cubic V₁₂As₃P (Fm3̄) was studied in SevenNet-0 (machine-learned potential), where its polycrystalline shear wave velocity equals 2.323 km/s and its Debye temperature from elastic constants equals 330.4 K.

monoclinic Ni₆Au₂Sn₉Pb₃ (Pm) was studied in PET-OMat-S (machine-learned potential), where its polycrystalline shear wave velocity equals 1.699 km/s and its Debye temperature from elastic constants equals 205.0 K.

Cr2Pd3Pt3 (Fmmm) was studied in MACE-MPA-0 (machine-learned potential), where its polycrystalline shear wave velocity equals 2.553 km/s and its Debye temperature from elastic constants equals 343.9 K.

orthorhombic CuTa₂O₆ (Imm2) was studied in DFT-PBEsol, where its polycrystalline shear wave velocity equals 3.312 km/s and its Debye temperature from elastic constants equals 479.6 K.

MgCd2Y3Au2Ag (Amm2) was studied in MACE-MPA-0 (machine-learned potential), where its polycrystalline shear wave velocity equals 1.739 km/s and its Debye temperature from elastic constants equals 203.6 K.

Within PET-OMAD-S (machine-learned potential), monoclinic Mg₃ZnW₄O₁₆ (C2) is found to have a polycrystalline shear wave velocity of 2.875 km/s and a Debye temperature from elastic constants of 431.4 K.

monoclinic Sc₈Pt₄Cu₂ZnCd (P2/m) was studied in PET-OMAD-S (machine-learned potential), where its polycrystalline shear wave velocity equals 2.321 km/s and its Debye temperature from elastic constants equals 298.7 K.

Within PET-MAD-S 1.6 (machine-learned potential), orthorhombic Al₅PSb₄ (Imm2) is found to have a polycrystalline shear wave velocity of 2.797 km/s and a Debye temperature from elastic constants of 306.8 K.

LaPdSiGe (Amm2) was studied in PET-OMat-S (machine-learned potential), where its polycrystalline shear wave velocity equals 2.475 km/s and its Debye temperature from elastic constants equals 300.1 K.

Within SevenNet-l3i5 (machine-learned potential), monoclinic Zr₂TiPdNi₃P₄ (Pm) is found to have a polycrystalline shear wave velocity of 3.076 km/s and a Debye temperature from elastic constants of 417.6 K.

rhombohedral CoCu₄ (R3̄m) was studied in DFT-PBEsol, where its polycrystalline shear wave velocity equals 2.707 km/s and its Debye temperature from elastic constants equals 405.0 K.

Within PET-OMat-S (machine-learned potential), monoclinic Fe₃CoRh₄As₈ (Cm) is found to have a polycrystalline shear wave velocity of 2.688 km/s and a Debye temperature from elastic constants of 365.2 K.